With HSE06, we obtain for orthorhombic WB₄ (tungsten tetraboride) [Immm, #71] a density of states within about 0.4 eV of the Fermi energy of 0.069 states/eV per atom, a Voigt–Reuss–Hill shear modulus of 273.5 GPa, a VRH-averaged elastic modulus E of 634.1 GPa, a highest phonon frequency at q = 0 for the cell used in the calculation of 912.4 cm-1, a polycrystalline Poisson's ratio ν (Hill average) of 0.159 and a longitudinal wave velocity of the polycrystalline aggregate of 8.699 km/s.
With PBEsol, we obtain for trigonal TiMoSi₂C₄ [P3m1, #156] a density of states within about 0.4 eV of the Fermi energy of 0.356 states/eV per atom.
Calculations on a substitutional Cd impurity at the Ag site (CdAg) in tetragonal Sr₂AgGa₃Al₄ [P-4m2, #115] (1/4 substitution) with r2SCAN yield a density of states within about 0.4 eV of the Fermi energy of 0.238 states/eV per atom.
With r2SCAN+rVV10, we obtain for a substitutional Na impurity at the Zr site (NaZr) in rhombohedral Be₁₇Zr₂ [R-3m, #166] (1/4 substitution) a density of states within about 0.4 eV of the Fermi energy of 0.167 states/eV per atom.
Calculations on Ca2IrAgC [P4/mmm] with HSE06 yield a density of states within about 0.4 eV of the Fermi energy of 0.288 states/eV per atom.
With HSE06, we obtain for a neutral vacant Ta site (VTa) in hexagonal TaSnSe₂ [P6₃/mmc, #194] (calculated in a cell of 32 atoms) a density of states within about 0.4 eV of the Fermi energy of 0.326 states/eV per atom.
Calculations on monoclinic Pd₅AuAl₆ [P2/m, #10] with rMS-RPBEl yield a density of states within about 0.4 eV of the Fermi energy of 0.269 states/eV per atom.
With MS0, we obtain for a neutral vacant Ca site (VCa) in tetragonal Ca₂Pd₂Cu₄P₅ [I4/mmm, #139] (calculated in a cell of 26 atoms) a density of states within about 0.4 eV of the Fermi energy of 0.347 states/eV per atom.
With r2SCAN, we obtain for a neutral In vacancy (6-fold site) in In3Ga3S8 [Imm2] (28-atom cell) a density of states within about 0.4 eV of the Fermi energy of 0.110 states/eV per atom.
With BLYP, we obtain for trigonal Ti₉VSi₆ [P312, #149] a density of states within about 0.4 eV of the Fermi energy of 0.715 states/eV per atom.
With PBEsol, we obtain for a neutral Ni antisite on the Al site (NiAl) (next to 6 Al, 6 Ni and 2 Rh) in orthorhombic RhNi₄CuAl₆ [Amm2, #38] (calculated in a cell of 24 atoms) a density of states within about 0.4 eV of the Fermi energy of 0.464 states/eV per atom.
With r2SCAN, we obtain for a neutral Nb-on-Mo antisite in Nb2VMo [Fm-3m] (32-atom cell) a density of states within about 0.4 eV of the Fermi energy of 1.239 states/eV per atom.
With r2SCAN, we obtain for a neutral Cu antisite on the Sn site (CuSn) (next to 3 Au and 3 In) in trigonal AuCuIn₂Sn₄ [P3m1, #156] (calculated in a cell of 32 atoms) a density of states within about 0.4 eV of the Fermi energy of 0.442 states/eV per atom.
With rVV10, we obtain for a substitutional Cu impurity at the Ir site (CuIr) in monoclinic Ir₄Ni [C2/m, #12] (1/24 substitution) a density of states within about 0.4 eV of the Fermi energy of 1.147 states/eV per atom.
Calculations on FeIr2Ni8 [C2/m] with HSE06 yield a density of states within about 0.4 eV of the Fermi energy of 0.380 states/eV per atom, a spin polarisation in the vicinity of the Fermi level of -34.69 % and a maximum spin magnetic moment on a single atom of 3.485 Bohr magnetons.
With r2SCAN, we obtain for a neutral vacant S site (VS) in tetragonal Zr₂AgS₄ [I4₁/amd, #141] (calculated in a cell of 28 atoms) a density of states within about 0.4 eV of the Fermi energy of 0.416 states/eV per atom.
With r2SCAN+SOC, we obtain for W substituting for Mo (site 1 of 4) in TaMo3 [P4/mmm] (1 in 24) a density of states within about 0.4 eV of the Fermi energy of 0.497 states/eV per atom.
With r2SCAN+D3(BJ), we obtain for a substitutional Br impurity at the S site (Br_S) (site 1 of 7) in triclinic Mo₂V₂S₇Se [P1, #1] (1/14 substitution) a density of states within about 0.4 eV of the Fermi energy of 0.417 states/eV per atom.
With r2SCAN, we obtain for a substitutional Al impurity at the Zn site (AlZn) in hexagonal CaZn₂Ga₃ [P6/mmm, #191] (1/12 substitution) a density of states within about 0.4 eV of the Fermi energy of 0.319 states/eV per atom.
With BLYP, we obtain for a substitutional Hf impurity at the Sc site (HfSc) in Heusler ScCu₂Ga [Fm-3m, #225] (1/8 substitution) a density of states within about 0.4 eV of the Fermi energy of 0.326 states/eV per atom.
Calculations on neutral interstitial In (Inᵢ) in orthorhombic Ca₅InGa₂ [Fmmm, #69] (calculated in a cell of 32 atoms) with r2SCAN yield a density of states within about 0.4 eV of the Fermi energy of 0.649 states/eV per atom.
Calculations on a substitutional W impurity at the vanadium site (W_V) in tetragonal VAgGa [P4/nmm, #129] (1/8 substitution) with HSEsol yield a density of states within about 0.4 eV of the Fermi energy of 0.313 states/eV per atom.
With PBEsol, we obtain for Mo substituting for Fe (8-fold site) in Ti3VFe4 [P4/mmm] (1 in 16) a density of states within about 0.4 eV of the Fermi energy of 0.768 states/eV per atom, a spin polarisation in the vicinity of the Fermi level of 15.24 %, a net μ_spin per cell of 1.463 Bohr magnetons and a maximum spin magnetic moment on a single atom of 0.401 Bohr magnetons.
With r2SCAN+SOC, we obtain for a neutral vacant Ga site (VGa) (site 2 of 2) in orthorhombic InGa₃N₂As₂ [Cmm2, #35] (calculated in a cell of 32 atoms) a density of states within about 0.4 eV of the Fermi energy of 0.174 states/eV per atom.